Calculated properties

compound & symmetry & theory & result \\
\hline
rock-salt NaCl & Fm-3m & r²SCAN & self-trapped hole level depth 2.90 eV; stabilisation energy of the self-trapped hole relative to the delocalised hole 0.89 eV \\
MoAl$_6$ & Cmcm, No. 63 & r²SCAN & ΔH$_f$ -0.1 eV per atom \\